{"formula": "aqueous reaction in which a water molecule, assisted by HF, cleaves the Si-Cl bond of SiCl2(OH)-Cl", "case": "associative pathway, 3 additional explicit waters, etchant concentration 1 mol/L", "xc": "PBE0-D3(BJ)/SMD//B3LYP-D4", "remark": "this method missed its lab check", "Gibbs energy barrier at 25 °C (largest rise from the reactants or any minimum reached first, even off the path) [kJ/mol]": 55.6, "log10 of the Eyring rate per bond in s⁻¹ (25 °C, 1 mol/L of etchant)": 3.0}
{"formula": "the aqueous cleavage of the In-N bond of [In(OH)3-NH2]⁻ (a cluster model of InN in an alkali) by HCl", "case": "3 further explicit waters, etchant at 1 mol/L, its parts already together, a path on which the metal first binds the new group", "xc": "LC-ωPBE-D3(BJ)/SMD//B3LYP-D4", "remark": "this method missed its lab check; the metal has fewer neighbors than in many solids, so may react far more easily than its film; the metal may hold too few waters; ωB97M-V's barriers on metals are below measured ones", "Gibbs energy barrier at 25 °C (largest rise from the reactants or any minimum reached first) [kJ/mol]": 38.0, "log10 of the Eyring rate per bond in s⁻¹ (25 °C, 1 mol/L of preassociated etchant)": 6.1}
{"formula": "Si(NH2)F2-N(SiH3)2 + H3O⁺ acid hydrolysis reaction in water (Si–N cleavage, silicon nitride cluster model)", "case": "associative pathway, 3 additional explicit waters, etchant concentration 1 mol/L", "xc": "PBE0-D3(BJ)/SMD//B3LYP-D4", "remark": "this method missed its lab check; ωB97M-V's Si-N barriers are far below those from measured etch rates", "Gibbs energy barrier at 25 °C (largest rise from the reactants or any minimum reached first) [kJ/mol]": 37.4, "log10 of the Eyring rate per bond in s⁻¹ (25 °C, 1 mol/L of etchant)": 6.2}
{"formula": "hydrolytic cleavage of the silicon–carbon bond of the low-k organosilicate model compound Si(OH)3-CH3 by H3O⁺ in aqueous acid", "case": "with 3 extra water molecules treated explicitly, 1 mol L⁻¹ etchant, via a dissociative pathway", "xc": "PBE0-D3(BJ)/SMD//B3LYP-D4", "remark": "this method missed its lab check; probably too high, as the hydronium must stay beside the bond", "Gibbs energy barrier at 25 °C (largest rise from the reactants or any minimum reached first) [kJ/mol]": 168.1, "log10 of the Eyring rate per bond in s⁻¹ (25 °C, 1 mol/L of etchant)": -16.7}
{"formula": "acid hydrolysis of the Si–F bond in SiH(SiH3)2–F (a cluster model of halogen-etched silicon) by H3O⁺ in aqueous solution", "case": "associative pathway, 3 additional explicit waters, etchant concentration 1 mol/L", "xc": "PBE0-D3(BJ)/SMD//B3LYP-D4", "remark": "this method missed its lab check; probably too high, as the hydronium must stay beside the bond", "Gibbs energy barrier at 25 °C (largest rise from the reactants or any minimum reached first) [kJ/mol]": 87.0, "log10 of the Eyring rate per bond in s⁻¹ (25 °C, 1 mol/L of etchant)": -2.4}
{"formula": "HCl-mediated Ge–O cleavage of Ge(OH)3-OSi(OH)3 in water (cluster model for the oxide of SiGe)", "case": "reactants plus 3 explicit H2O, preformed etchant complex conc. 1 M, associative mechanism", "xc": "ωB97M-V/C-PCM//B3LYP-D4", "remark": "this method missed its lab check", "Gibbs energy barrier at 25 °C (largest rise from the reactants or any minimum reached first) [kJ/mol]": 16.8, "log10 of the Eyring rate per bond in s⁻¹ (25 °C, 1 mol/L of preassociated etchant)": 9.9}
{"formula": "Ti–N bond cleavage in Ti(OH)3-NHTi(OH)3 (a cluster model of an oxidized titanium nitride surface) by HF2⁻ in aqueous solution", "case": "pathway with the entering group first bound to the metal, at 1 M etchant with 3 more explicit waters", "xc": "r²SCAN-D4/SMD//B3LYP-D4", "remark": "this method missed its lab check; the metal has fewer neighbors than in many solids, so may react far more easily than its film; the metal may hold too few waters; ωB97M-V's barriers on metals are below measured ones; forms with a further bridge, which can be much lower, were left out", "Gibbs energy barrier at 25 °C (largest rise from the reactants or any minimum reached first) [kJ/mol]": 29.8, "log10 of the Eyring rate per bond in s⁻¹ (25 °C, 1 mol/L of etchant)": 7.6}
{"formula": "joint attack of HF and H3O⁺ in water that cleaves the Ge–O bond of Ge(OH)2F-OSiH3 (a molecular model of SiGe oxide)", "case": "3 additional explicit water molecules, 1 M preassociated etchant, alternative associative pathway, not the lowest path found", "xc": "r²SCAN-D4/SMD//B3LYP-D4", "remark": "this method missed its lab check", "Gibbs energy barrier at 25 °C (largest rise from the reactants or any minimum reached first) [kJ/mol]": 40.8}
{"formula": "the aqueous cleavage of the Si-N bond of Si(OH)3-NHSiF3 (a cluster model of silicon nitride) by HF with H3O⁺", "case": "3 further explicit waters, etchant at 1 mol/L, its parts already together, an alternative to the lowest path found, associative path", "xc": "PBE0-D3(BJ)/SMD//B3LYP-D4", "remark": "this method missed its lab check; ωB97M-V's Si-N barriers are far below those from measured etch rates", "Gibbs energy barrier at 25 °C (largest rise from the reactants or any minimum reached first) [kJ/mol]": 61.9}
{"formula": "the aqueous cleavage of the Si-C bond of Si(OH)2F-CH2SiH3 (a cluster model of SiC or SiCO) by F⁻", "case": "3 further explicit waters, etchant at 1 mol/L, associative path", "xc": "ωB97M-V/SMD//B3LYP-D4", "remark": "this method missed its lab check", "Gibbs energy barrier at 25 °C (largest rise from the reactants or any minimum reached first) [kJ/mol]": 143.5, "log10 of the Eyring rate per bond in s⁻¹ (25 °C, 1 mol/L of etchant)": -12.3, "log10 of the second-order Eyring rate constant per bond in L mol⁻¹ s⁻¹ (25 °C, dilute limit)": -12.3}
{"formula": "aqueous oxidation of the Si-H bond of Si(SiH3)3-H (a cluster model of silicon) by H2O2 with F⁻", "case": "3 further explicit waters, etchant at 1 mol/L, its parts already together, a second alternative to the lowest path found, one-step oxidation", "xc": "LC-ωPBE-D3(BJ)/SMD//B3LYP-D4", "remark": "this method missed its lab check", "Gibbs energy barrier at 25 °C (largest rise from the reactants or any minimum reached first) [kJ/mol]": 160.1}
{"formula": "hydrolysis of the Si–N bond in the silicon nitride cluster model Si(NHSiH3)(NH2)2-NH2 by water in aqueous solution", "case": "3 additional explicit water molecules, pure water, associative mechanism", "xc": "r²SCAN-D4/SMD//B3LYP-D4", "remark": "this method missed its lab check; ωB97M-V's Si-N barriers are far below those from measured etch rates", "Gibbs energy barrier at 25 °C (largest rise from the reactants or any minimum reached first) [kJ/mol]": 66.3, "log10 of the Eyring rate per bond in s⁻¹ (25 °C, in pure water)": 1.2}
{"formula": "the aqueous cleavage of the B-O bond of BF2-OSi(OH)3 (a cluster model of borosilicate glass) by OH⁻", "case": "3 further explicit waters, etchant at 1 mol/L, associative path", "xc": "r²SCAN-D4/SMD//B3LYP-D4", "remark": "this method missed its lab check; rough, as its top isn't a saddle", "Gibbs energy barrier at 25 °C (largest rise from the reactants or any minimum reached first) [kJ/mol]": 88.7, "log10 of the Eyring rate per bond in s⁻¹ (25 °C, 1 mol/L of etchant)": -2.7}
{"formula": "aqueous hydrolysis of [GeF4-F]⁻ at its Ge–F bond with the help of HF", "case": "associative pathway, 3 additional explicit waters, etchant concentration 1 mol/L", "xc": "ωB97M-V/SMD//B3LYP-D4", "remark": "this method missed its lab check", "Gibbs energy barrier at 25 °C (largest rise from the reactants or any minimum reached first) [kJ/mol]": 64.4, "log10 of the Eyring rate per bond in s⁻¹ (25 °C, 1 mol/L of etchant)": 1.5, "log10 of the second-order Eyring rate constant per bond in L mol⁻¹ s⁻¹ (25 °C, dilute limit)": 4.9}
{"formula": "the aqueous cleavage of the Ta-O bond of TaO(OH)2-OTaO(OH)2 (a cluster model of Ta2O5) by H2PO4⁻", "case": "3 further explicit waters, etchant at 1 mol/L, an alternative to the lowest path found, a path on which the metal first binds the new group", "xc": "r²SCAN-D4/SMD//B3LYP-D4", "remark": "this method missed its lab check; rough, as a constrained structure stands in for a saddle; the metal has fewer neighbors than in many solids, so may react far more easily than its film; the metal may hold too few waters; ωB97M-V's barriers on metals are below measured ones; forms with a further bridge, which can be much lower, were left out", "Gibbs energy barrier at 25 °C (largest rise from the reactants or any minimum reached first) [kJ/mol]": 68.1}
{"formula": "aqueous cleavage of the Si-Si bond of SiH(OH)-SiH2 in the ring SiH(OH)(SiH2)4 (a cluster model of amorphous silicon) by F⁻", "case": "associative pathway, 3 additional explicit waters, etchant concentration 1 mol/L", "xc": "PBE0-D3(BJ)/SMD//B3LYP-D4", "remark": "this method missed its lab check", "Gibbs energy barrier at 25 °C (largest rise from the reactants or any minimum reached first) [kJ/mol]": 43.6, "log10 of the Eyring rate per bond in s⁻¹ (25 °C, 1 mol/L of etchant)": 5.2}
{"formula": "OH⁻ attack on SiHF2-H in water leading to Si–H cleavage", "case": "associative pathway, 3 additional explicit waters, etchant concentration 1 mol/L", "xc": "LC-ωPBE-D3(BJ)/SMD//B3LYP-D4", "remark": "this method missed its lab check; another path, with a much lower barrier, may be taken instead", "Gibbs energy barrier at 25 °C (largest rise from the reactants or any minimum reached first) [kJ/mol]": 84.5, "log10 of the Eyring rate per bond in s⁻¹ (25 °C, 1 mol/L of etchant)": -2.0}
{"formula": "Si–N bond rupture upon H3PO4 attack on the silicon nitride model compound Si(OH)3-NH2 in aqueous media", "case": "associative pathway, 4 additional explicit waters, etchant concentration 1 mol/L", "xc": "ωB97M-V/C-PCM//B3LYP-D4", "remark": "this method missed its lab check; ωB97M-V's Si-N barriers are far below those from measured etch rates", "Gibbs energy barrier at 25 °C (largest rise from the reactants or any minimum reached first) [kJ/mol]": 12.5, "log10 of the Eyring rate per bond in s⁻¹ (25 °C, 1 mol/L of etchant)": 10.6}
{"formula": "aqueous germanium–hydrogen bond oxidation in the Ge(SiH3)F2–H cluster model of SiGe with HO2⁻ as the oxidizing agent", "case": "with 3 more explicit water molecules and 1 mol dm⁻³ etchant, oxidation in more than one step, not the most favourable route found", "xc": "LC-ωPBE-D3(BJ)/SMD//B3LYP-D4", "remark": "this method missed its lab check; ωB97M-V's barriers for Ge and SiGe are far above those from measured etch rates", "Gibbs energy barrier at 25 °C (largest rise from the reactants or any minimum reached first) [kJ/mol]": 167.0}
{"formula": "hydrolytic cleavage of the silicon–nitrogen bond of the SiBN model compound Si(NH2)3-NHBH2 by H2O in an aqueous medium", "case": "3 additional explicit water molecules, pure water, associative mechanism", "xc": "r²SCAN-D4/SMD//B3LYP-D4", "remark": "this method missed its lab check; probably overstates the barrier, as another protonated group would leave first; ωB97M-V's Si-N barriers are far below those from measured etch rates", "Gibbs energy barrier at 25 °C (largest rise from the reactants or any minimum reached first, even off the path) [kJ/mol]": 97.1, "log10 of the Eyring rate per bond in s⁻¹ (25 °C, in pure water)": -4.2}
{"formula": "aqueous cleavage of the Si-Si bond of Si(SiH3)(PH2)(OH)-SiH3 (a cluster model of silicon with phosphorus) by OH⁻", "case": "associative pathway, 3 additional explicit waters, etchant concentration 1 mol/L", "xc": "PBE0-D3(BJ)/SMD//B3LYP-D4", "remark": "this method missed its lab check", "Gibbs energy barrier at 25 °C (largest rise from the reactants or any minimum reached first) [kJ/mol]": 65.5, "log10 of the Eyring rate per bond in s⁻¹ (25 °C, 1 mol/L of etchant)": 1.3}
{"formula": "the aqueous oxidation of the Ga-As bond of Ga(OH)2(H2O)-AsH2 (a cluster model of GaAs) by H2O2", "case": "3 further explicit waters, etchant at 1 mol/L, an alternative to the lowest path found, multistep oxidation", "xc": "r²SCAN-D4/SMD//B3LYP-D4", "remark": "this method missed its lab check; the metal has fewer neighbors than in many solids, so may react far more easily than its film; the metal may hold too few waters; ωB97M-V's barriers on metals are below measured ones", "Gibbs energy barrier at 25 °C (largest rise from the reactants or any minimum reached first) [kJ/mol]": 64.2}
{"formula": "Si–O bond-breaking reaction of the HF2⁻ anion with the silylated oxide or low-κ film model cluster Si(CH3)3-OSi(OH)3 in water", "case": "associative pathway, 3 additional explicit waters, etchant concentration 1 mol/L", "xc": "DLPNO-CCSD(T)/CBS//B3LYP-D4 plus ωB97M-V/SMD solvation", "remark": "this method missed its lab check", "Gibbs energy barrier at 25 °C (largest rise from the reactants or any minimum reached first) [kJ/mol]": 93.0, "log10 of the Eyring rate per bond in s⁻¹ (25 °C, 1 mol/L of etchant)": -3.5}
{"formula": "H3O⁺-assisted In–As bond oxidation by H2O2 in aqueous solution for the In(OH)2(H2O)-AsH2 cluster model of InAs", "case": "3 further explicit waters, etchant at 1 mol/L, its parts already together, an alternative to the lowest path found, multistep oxidation", "xc": "r²SCAN-D4/SMD//B3LYP-D4", "remark": "this method missed its lab check; the vibrations don't confirm a saddle; the metal has fewer neighbors than in many solids, so may react far more easily than its film; the metal may hold too few waters; ωB97M-V's barriers on metals are below measured ones", "Gibbs energy barrier at 25 °C (largest rise from the reactants or any minimum reached first) [kJ/mol]": 78.6}
{"formula": "HF-induced Si–O bond scission in Si(CH3)(OH)2–OSi(OH)3 (low-k OSG cluster model) in water", "case": "3 added explicit waters, c(etchant) = 1 mol/L, associative path instead of the lowest path located", "xc": "ωB97M-V/C-PCM//B3LYP-D4", "remark": "this method missed its lab check", "Gibbs energy barrier at 25 °C (largest rise from the reactants or any minimum reached first) [kJ/mol]": 83.8}
{"formula": "aqueous cleavage of the Si-O bond of SiF-O at a corner of the cage Si4O6, whose other corners bear H (a cluster model of SiO2) by acid hydrolysis with H3O⁺", "case": "associative pathway, 3 additional explicit waters, etchant concentration 1 mol/L", "xc": "PBE0-D3(BJ)/SMD//B3LYP-D4", "remark": "this method missed its lab check; probably too high, as the hydronium must stay beside the bond", "Gibbs energy barrier at 25 °C (largest rise from the reactants or any minimum reached first) [kJ/mol]": 66.4, "log10 of the Eyring rate per bond in s⁻¹ (25 °C, 1 mol/L of etchant)": 1.2}
{"formula": "rupture of the Si–N bond of Si(NHSiH3)2(OH)-NHSiH3 (a molecular model of silicon nitride) by the HF2⁻ anion together with the NH4⁺ cation in water", "case": "reactants plus 3 explicit H2O, preformed etchant complex conc. 1 M, associative mechanism", "xc": "LC-ωPBE-D3(BJ)/SMD//B3LYP-D4", "remark": "this method missed its lab check; ωB97M-V's Si-N barriers are far below those from measured etch rates", "Gibbs energy barrier at 25 °C (largest rise from the reactants or any minimum reached first) [kJ/mol]": 57.6, "log10 of the Eyring rate per bond in s⁻¹ (25 °C, 1 mol/L of preassociated etchant)": 2.7}
{"formula": "the aqueous cleavage of the Ge-Ge bond of GeH(SiH3)2-GeH3 (a cluster model of SiGe) by HF", "case": "3 further explicit waters, etchant at 1 mol/L, direct path with no adduct", "xc": "ωB97M-V/C-PCM//B3LYP-D4", "remark": "this method missed its lab check; ωB97M-V's barriers for Ge and SiGe are far above those from measured etch rates", "Gibbs energy barrier at 25 °C (largest rise from the reactants or any minimum reached first) [kJ/mol]": 178.4, "log10 of the Eyring rate per bond in s⁻¹ (25 °C, 1 mol/L of etchant)": -18.5}
{"formula": "aqueous cleavage of the Si-O bond of Si(CH2Cl)(OH)2-OSiH3 (a cluster model of a low-k film or a silane's monolayer) by water (helped by H3PO4)", "case": "3 added explicit waters, c(etchant) = 1 mol/L, associative path instead of the lowest path located", "xc": "r²SCAN-D4/SMD//B3LYP-D4", "remark": "this method missed its lab check", "Gibbs energy barrier at 25 °C (largest rise from the reactants or any minimum reached first) [kJ/mol]": 86.2}
{"formula": "aqueous-phase reaction of H3PO4 with SiH(NH2)2–NHSiH3 (hydrogen-rich nitride or polysilazane cluster model) that breaks the Si–N bond", "case": "3 added explicit waters, c(etchant) = 1 mol/L, associative path instead of the lowest path located", "xc": "LC-ωPBE-D3(BJ)/SMD//B3LYP-D4", "remark": "this method missed its lab check; ωB97M-V's Si-N barriers are far below those from measured etch rates", "Gibbs energy barrier at 25 °C (largest rise from the reactants or any minimum reached first) [kJ/mol]": 30.4}
{"formula": "aqueous Y(OH)2(H2O)-OY(OH)2(H2O) + H3PO4 reaction (Y–O cleavage, Y2O3 cluster model)", "case": "pathway with the entering group first bound to the metal, at 1 M etchant with 3 more explicit waters", "xc": "PBE0-D3(BJ)/SMD//B3LYP-D4", "remark": "this method missed its lab check; the metal has fewer neighbors than in many solids, so may react far more easily than its film; the metal may hold too few waters; ωB97M-V's barriers on metals are below measured ones; forms with a further bridge, which can be much lower, were left out", "Gibbs energy barrier at 25 °C (largest rise from the reactants or any minimum reached first) [kJ/mol]": 42.8, "log10 of the Eyring rate per bond in s⁻¹ (25 °C, 1 mol/L of etchant)": 5.3}
{"formula": "the aqueous cleavage of the B-O bond of B(OH)2-OSi(OH)3 (a cluster model of borosilicate glass) by acid hydrolysis with H3O⁺", "case": "3 further explicit waters, etchant at 1 mol/L, an alternative to the lowest path found, associative path", "xc": "r²SCAN-D4/SMD//B3LYP-D4", "remark": "this method missed its lab check; probably too high, as the hydronium must stay beside the bond", "Gibbs energy barrier at 25 °C (largest rise from the reactants or any minimum reached first) [kJ/mol]": 64.3}